Simulation summary

Fe4Pd6ZnAg (I4/mmm) / SevenNet-0 (machine-learned potential) / shear modulus (VRH average): 37.57 GPa / VRH-averaged elastic modulus E: 104.8 GPa / maximum zone-centre vibrational frequency of the computational cell: 255.6 1/cm / ΔE_mix vs. P4/mmm Fe₂Pd₃Zn and P4/mmm Fe₂Pd₃Ag: 2.707 meV atom⁻¹ / Poisson's ratio (Voigt–Reuss–Hill average): 0.394 / longitudinal sound speed in the polycrystalline material: 4.670 km/s
monoclinic YInCu₂Te₄ (P2/m) / PET-OMat-S (machine-learned potential) / shear modulus (VRH average): 16.13 GPa / VRH-averaged elastic modulus E: 42.33 GPa / Poisson's ratio (Voigt–Reuss–Hill average): 0.312 / longitudinal sound speed in the polycrystalline material: 3.095 km/s / transverse sound velocity vt of the polycrystalline aggregate: 1.619 km/s / Debye temperature from elastic wave velocities: 176.8 K
tetragonal SbPO₅ (P4/nmm) / PBEsol / shear modulus (VRH average): 87.98 GPa / VRH-averaged elastic modulus E: 224.7 GPa / elastic modulus C11: 354.6 GPa / elastic modulus C12: 78.54 GPa / elastic modulus C13: 65.47 GPa / elastic modulus C33: 384.7 GPa
Al3GaO6 (Cm) / PBEsol / shear modulus (VRH average): 93.42 GPa / VRH-averaged elastic modulus E: 240.3 GPa / maximum zone-centre vibrational frequency of the computational cell: 800.4 1/cm / ΔE_mix vs. C2/m Ga₂O₃ and C2/m Al₂O₃: 16.32 meV atom⁻¹ / Poisson's ratio (Voigt–Reuss–Hill average): 0.286 / longitudinal sound speed in the polycrystalline material: 8.623 km/s
trigonal HgB₂C₈N₈ (P3̄m1) / HSE06+D3(BJ) / shear modulus (VRH average): 6.21 GPa / VRH-averaged elastic modulus E: 16.60 GPa / elastic modulus C11: 30.69 GPa / elastic modulus C12: 17.05 GPa / elastic modulus C13: 8.35 GPa / elastic modulus C33: 26.16 GPa
monoclinic MgZnHf₄In₆ (C2/m) / SevenNet-0 (machine-learned potential) / shear modulus (VRH average): 15.93 GPa / VRH-averaged elastic modulus E: 45.00 GPa / maximum zone-centre vibrational frequency of the computational cell: 220.0 1/cm / Poisson's ratio (Voigt–Reuss–Hill average): 0.412 / longitudinal sound speed in the polycrystalline material: 3.319 km/s / transverse sound velocity vt of the polycrystalline aggregate: 1.283 km/s
monoclinic ZnCd₃O₂S₂ (C2) / MACE-MPA-0+D3(BJ) (machine-learned potential) / shear modulus (VRH average): 18.72 GPa / VRH-averaged elastic modulus E: 52.15 GPa / maximum zone-centre vibrational frequency of the computational cell: 451.2 1/cm / ΔE_mix vs. I4̄2d Cd₂OS and I4̄2d Zn₂OS: -3.737 meV atom⁻¹ / Poisson's ratio (Voigt–Reuss–Hill average): 0.393 / longitudinal sound speed in the polycrystalline material: 4.402 km/s
rhombohedral Y₂Pt₃Cu (R3̄m) / MACE-MPA-0 (machine-learned potential) / shear modulus (VRH average): 52.75 GPa / VRH-averaged elastic modulus E: 140.4 GPa / elastic modulus C11: 230.6 GPa / elastic modulus C12: 95.87 GPa / elastic modulus C13: 92.50 GPa / elastic modulus C33: 223.5 GPa
monoclinic Ti₂Ni₂Pd (C2/m) / PET-OMat-S (machine-learned potential) / shear modulus (VRH average): 44.91 GPa / VRH-averaged elastic modulus E: 123.0 GPa / maximum zone-centre vibrational frequency of the computational cell: 274.9 1/cm / ΔE_mix vs. C2/m Ti₂Ni₃ and C2/m Ti₂Pd₃: 24.19 meV atom⁻¹ / Poisson's ratio (Voigt–Reuss–Hill average): 0.370 / longitudinal sound speed in the polycrystalline material: 5.302 km/s
HfTiNbN3 (I4mm) / MACE-MPA-0 (machine-learned potential) / shear modulus (VRH average): 109.8 GPa / VRH-averaged elastic modulus E: 289.9 GPa / elastic modulus C11: 461.2 GPa / elastic modulus C12: 255.1 GPa / elastic modulus C13: 162.1 GPa / elastic modulus C33: 379.4 GPa
rhombohedral CsYTe₂ (R3m) / PET-OMat-S (machine-learned potential) / shear modulus (VRH average): 14.62 GPa / VRH-averaged elastic modulus E: 36.89 GPa / elastic modulus C11: 43.74 GPa / elastic modulus C12: 15.77 GPa / elastic modulus C13: 15.52 GPa / elastic modulus C33: 51.94 GPa
cubic NaKTe (F4̄3m) / PBEsol / shear modulus (VRH average): 6.53 GPa / VRH-averaged elastic modulus E: 17.31 GPa / elastic modulus C11: 28.21 GPa / elastic modulus C12: 10.75 GPa / elastic modulus C44: 5.36 GPa
cubic KSrBi (F4̄3m) / PET-OMat-S (machine-learned potential) / shear modulus (VRH average): 8.07 GPa / VRH-averaged elastic modulus E: 21.15 GPa / elastic modulus C11: 32.35 GPa / elastic modulus C12: 11.67 GPa / elastic modulus C44: 6.83 GPa / Poisson's ratio (Voigt–Reuss–Hill average): 0.310
tetragonal Ag₂CuGeS₄ (I4̄) / SevenNet-l3i5 (machine-learned potential) / shear modulus (VRH average): 12.58 GPa / VRH-averaged elastic modulus E: 35.25 GPa / elastic modulus C11: 71.06 GPa / elastic modulus C12: 59.70 GPa / elastic modulus C13: 52.96 GPa / elastic modulus C33: 65.23 GPa
monoclinic Pb₅Se₄Te (C2/m) / SevenNet-0 (machine-learned potential) / shear modulus (VRH average): 18.85 GPa / VRH-averaged elastic modulus E: 48.98 GPa / Poisson's ratio (Voigt–Reuss–Hill average): 0.299 / longitudinal sound speed in the polycrystalline material: 2.889 km/s / transverse sound velocity vt of the polycrystalline aggregate: 1.547 km/s / Debye temperature from elastic wave velocities: 163.4 K
orthorhombic AlB₃P₂As₂ (Cmm2) / PET-OMat-S (machine-learned potential) / shear modulus (VRH average): 83.39 GPa / VRH-averaged elastic modulus E: 202.1 GPa / Poisson's ratio (Voigt–Reuss–Hill average): 0.212 / Vickers hardness predicted by an empirical model: 12.59 GPa / longitudinal sound speed in the polycrystalline material: 7.825 km/s / transverse sound velocity vt of the polycrystalline aggregate: 4.733 km/s
cubic Ba₂Ge (Fm3̄m) / PET-OMAD-S (machine-learned potential) / shear modulus (VRH average): 13.58 GPa / VRH-averaged elastic modulus E: 33.78 GPa / elastic modulus C11: 52.32 GPa / elastic modulus C12: 6.78 GPa / elastic modulus C44: 9.48 GPa / Poisson's ratio (Voigt–Reuss–Hill average): 0.244
rhombohedral La₂SbSe (R3̄m) / PET-OMAD-S (machine-learned potential) / shear modulus (VRH average): 26.57 GPa / VRH-averaged elastic modulus E: 69.73 GPa / elastic modulus C11: 95.18 GPa / elastic modulus C12: 40.80 GPa / elastic modulus C13: 51.17 GPa / elastic modulus C33: 80.81 GPa
hexagonal Zr₃CoNi₂Zn₃ (P6̄2m) / PET-OMat-S (machine-learned potential) / shear modulus (VRH average): 42.04 GPa / VRH-averaged elastic modulus E: 113.6 GPa / elastic modulus C11: 176.5 GPa / elastic modulus C12: 99.86 GPa / elastic modulus C13: 111.7 GPa / elastic modulus C33: 149.4 GPa
Ta2CdCl6 (C2/m) / rVV10 / shear modulus (VRH average): 10.31 GPa / VRH-averaged elastic modulus E: 27.13 GPa / Poisson's ratio (Voigt–Reuss–Hill average): 0.316
orthorhombic FrAgO₂ (Cmcm) / PBEsol / shear modulus (VRH average): 10.45 GPa / VRH-averaged elastic modulus E: 27.96 GPa / maximum zone-centre vibrational frequency of the computational cell: 583.0 1/cm / Poisson's ratio (Voigt–Reuss–Hill average): 0.337 / longitudinal sound speed in the polycrystalline material: 2.638 km/s / transverse sound velocity vt of the polycrystalline aggregate: 1.307 km/s
tetragonal Cd₄GeS₅ (I4/mmm) / PET-MAD-S 1.6 (machine-learned potential) / shear modulus (VRH average): 36.19 GPa / VRH-averaged elastic modulus E: 93.83 GPa / elastic modulus C11: 123.9 GPa / elastic modulus C12: 55.90 GPa / elastic modulus C13: 50.34 GPa / elastic modulus C33: 129.8 GPa
tetragonal CsRb₃S₂ (P4̄m2) / SevenNet-l3i5+D3(BJ) (machine-learned potential) / shear modulus (VRH average): 5.86 GPa / VRH-averaged elastic modulus E: 15.70 GPa / elastic modulus C11: 23.96 GPa / elastic modulus C12: 15.38 GPa / elastic modulus C13: 9.85 GPa / elastic modulus C33: 29.28 GPa
rhombohedral Mg₃Cd₄S₅Se₂ (R3m) / PET-OMAD-S (machine-learned potential) / shear modulus (VRH average): 14.76 GPa / VRH-averaged elastic modulus E: 40.64 GPa / elastic modulus C11: 76.33 GPa / elastic modulus C12: 48.20 GPa / elastic modulus C13: 40.31 GPa / elastic modulus C33: 83.35 GPa
monoclinic Rb₂BaSn₂Te₄ (C2/m) / MACE-MPA-0 (machine-learned potential) / shear modulus (VRH average): 6.43 GPa / VRH-averaged elastic modulus E: 16.74 GPa / Poisson's ratio (Voigt–Reuss–Hill average): 0.301 / longitudinal sound speed in the polycrystalline material: 2.202 km/s / transverse sound velocity vt of the polycrystalline aggregate: 1.175 km/s / Debye temperature from elastic wave velocities: 112.6 K
orthorhombic Hg₄SeTe₃ (Amm2) / PBEsol / shear modulus (VRH average): 13.74 GPa / VRH-averaged elastic modulus E: 37.32 GPa / Poisson's ratio (Voigt–Reuss–Hill average): 0.358 / longitudinal sound speed in the polycrystalline material: 2.797 km/s / transverse sound velocity vt of the polycrystalline aggregate: 1.316 km/s / Debye temperature from elastic wave velocities: 137.4 K
cubic Sn₇Pb (P4̄3m) / PET-MAD-S 1.6 (machine-learned potential) / shear modulus (VRH average): 17.73 GPa / VRH-averaged elastic modulus E: 45.93 GPa / maximum zone-centre vibrational frequency of the computational cell: 176.4 1/cm / mixing energy relative to Sn and Pb in the Fd3̄m structure: 10.57 meV atom⁻¹ / Poisson's ratio (Voigt–Reuss–Hill average): 0.295 / longitudinal sound speed in the polycrystalline material: 3.209 km/s
tetragonal BaPtZn₂Ge (I4mm) / PET-OMat-S (machine-learned potential) / shear modulus (VRH average): 22.74 GPa / VRH-averaged elastic modulus E: 60.67 GPa / elastic modulus C11: 92.42 GPa / elastic modulus C12: 29.65 GPa / elastic modulus C13: 52.65 GPa / elastic modulus C33: 101.7 GPa
cubic CaTiIrIn (F4̄3m) / PBEsol / shear modulus (VRH average): 36.30 GPa / VRH-averaged elastic modulus E: 99.25 GPa / elastic modulus C11: 167.5 GPa / elastic modulus C12: 102.7 GPa / elastic modulus C44: 39.17 GPa
tetragonal Al₈NP₇ (P4̄m2) / GFN1-xTB (tight binding) / shear modulus (VRH average): 37.30 GPa / VRH-averaged elastic modulus E: 95.22 GPa / elastic modulus C11: 128.3 GPa / elastic modulus C12: 32.81 GPa / elastic modulus C13: 54.04 GPa / elastic modulus C33: 101.0 GPa
rhombohedral RbAuICl (R3m) / SevenNet-0 (machine-learned potential) / shear modulus (VRH average): 0.77 GPa / VRH-averaged elastic modulus E: 2.21 GPa / Poisson's ratio (Voigt–Reuss–Hill average): 0.437 / longitudinal sound speed in the polycrystalline material: 1.389 km/s / transverse sound velocity vt of the polycrystalline aggregate: 0.465 km/s / Debye temperature from elastic wave velocities: 42.25 K
half-Heusler HfIrSb / PET-OMAD-S (machine-learned potential) / shear modulus (VRH average): 54.70 GPa / VRH-averaged elastic modulus E: 147.6 GPa / elastic modulus C11: 225.1 GPa / elastic modulus C12: 132.3 GPa / elastic modulus C44: 61.04 GPa / Poisson's ratio (Voigt–Reuss–Hill average): 0.349